r²SCAN with semicore states gives an O atom (bonded to 1 In and 3 Ga at 1.95 to 2.34 Å) in amorphous In-Ga oxide (In:Ga = 2:1) (defect-free, quenched sample 3) (remark: such values missed their lab check; a learned potential made the glass; the sign means little, as η is near 1) a ¹⁷O QCC (C_Q) of -2.22 MHz.